DFT results

dielectric-dependent range-separated hybrid r2SCAN predicts that (CH)_Se in free-standing monolayer 2H-WSe₂ has a preferred charge state when the Fermi level lies at the middle of the band gap of -1 e, a stable charge state, max. of 0.00 e and a minimum stable defect charge q_min of -1 e. dielectric-dependent range-separated hybrid r2SCAN predicts that N_S + N_S (top–bottom nearest neighbors) in MoS₂ (2H, free-standing monolayer) has a preferred charge state when the Fermi level lies at the middle of the band gap of 0.00 e, a stable charge state, max. of 0.00 e and a minimum stable defect charge q_min of -2 e. rev-vdW-DF2 gives substitutional C on the S site in freestanding 2H-WS₂ monolayer a preferred charge state when the Fermi level lies at the middle of the band gap of 0.00 e. r2SCAN+rVV10 predicts that isolated nickel adatom on an unsupported 2H-MoSe₂ monolayer has a preferred charge state when the Fermi level lies at the middle of the band gap of 0.00 e.